First-principles data

With r²SCAN+rVV10, we obtain for PbSe6Br2 (C2/m) a magnetization M of 0.0 μ_B/atom.

With a calculation of effective masses (r²SCAN on HSE06's structure, without spin-orbit coupling), we obtain for Ba2YNbO6 (Fm-3m) a r2SCAN-calculated average m_h* of 2.19 m_e, an electron effective mass for density of states calculations of 5.34 m_e, a lightest principal electron mass of 0.76 m_e, an electron effective mass in the heaviest direction of 0.76 m_e, an energy of the next band above the CBM at the same k-point, relative to the CBM of 0.00 eV and a DOS effective mass m_d* for holes of 7.16 m_e.

Calculations on LiYRh4 (F-43m) with PBEsol yield an E_form of -0.4 eV per atom.

With r²SCAN+rVV10, harmonic, we obtain for MS2-lithium monoboride (P63/mmc) a r2SCAN-calculated lowest optical vibrational frequency at Γ (minus sign for imaginary modes) of 40 cm^-1, a largest vibrational wavenumber at the Brillouin-zone centre (r2SCAN, LO shift omitted) of 699 cm^-1, a r2SCAN frequency of the softest cell-doubling mode (imaginary shown as negative) of 35 cm^-1 and a maximum phonon wavenumber at the r2SCAN level of 832 cm^-1.

Calculations on ZnIr3Ta3Sb2 (Imm2) with r2SCAN yield a theoretical density of 13.74 g/cm^3, an energy above the convex hull of competing phases of 1 meV/atom and a cohesion energy of 6.30 eV per atom.

Calculations on Ru3Sc4Cl2 (I4/mmm) with r²SCAN+rVV10 yield a magnetization M of 0.0 μ_B/atom.

Calculations on NaRb3F4 (R-3m) with r2SCAN yield a mean atomic volume of 20 Å³/atom.

Calculations on antimony telluride (P-3m1) with r2SCAN yield a theoretical density of 6.01 g/cm^3, an energy above the convex hull of competing phases of -34 meV/atom and a cohesion energy of 2.51 eV per atom. Measurements on Sb2Te3 (R-3m) find a density of 6.57 g/cm³ and a cohesive energy of 2.53 eV per atom (heats of formation).

Calculations on Cr4Se3S3 (R3) with r2SCAN yield a hole effective mass in the heaviest direction of 0.94 m_e, an energy separation between the highest and second-highest valence bands at the VBM k-point of 0.10 eV, a smallest splitting between the lowest and next conduction bands near the conduction band minimum of 0.00 eV and a minimum VB1–VB2 splitting over states near the VBM of 0.06 eV.

With r2SCAN, we obtain for In2Mg3P4 (P-3m1) a theoretical density of 3.49 g/cm^3, an energy above the convex hull of competing phases of 140 meV/atom and a cohesion energy of 3.09 eV per atom.

Calculations on manganese selenide (P63/mmc) with r²SCAN+rVV10 yield a hole effective mass in the heaviest direction of 0.64 m_e, an energy separation between the highest and second-highest valence bands at the VBM k-point of 0.00 eV, a smallest splitting between the lowest and next conduction bands near the conduction band minimum of 0.14 eV and a minimum VB1–VB2 splitting over states near the VBM of 0.00 eV.

With r2SCAN, we obtain for InMg2Y2 (I4/mmm) (wavelength: 250, thickness: 10) a lowest plasma energy ħω_p over all polarisations of 2.92 eV, a lowest plasmon energy ħω_pl of 12.02 eV, a L* value of 81 and a width of the photon-energy interval showing hyperbolic behaviour of 0.00 eV.

With r2SCAN, we obtain for AuTlO3 (Pnma) an E_form of -0.5 eV per atom.

With r²SCAN+rVV10, we obtain for Hf5SiBi3 (P63/mcm) a theoretical density of 13.46 g/cm^3, an energy above the convex hull of competing phases of 102 meV/atom, a cohesion energy of 5.46 eV per atom and a D(E_F) of 0.48 per eV per atom.

Calculations on NaHSe (P63mc) with HSE06 yield a calculated bandgap energy of 3.5 eV.

Calculations on Ga3Ca (Pm-3m) (compare: mixture) with LDA yield a volume in the local-density approximation of 18.34 Å³/atom and a LDA-calculated formation enthalpy ΔH_f at 0 K of -0.362 eV per atom.